{"compound": "Sc2TiO5", "space_group": "Amm2", "method": "r2SCAN", "high-frequency dielectric constant ε_∞": 4.40, "lowest optical phonon frequency at Γ [cm^-1]": 118, "ω_max(Γ) with LO–TO splitting [cm^-1]": 859, "mean polar phonon frequency [cm^-1]": 250}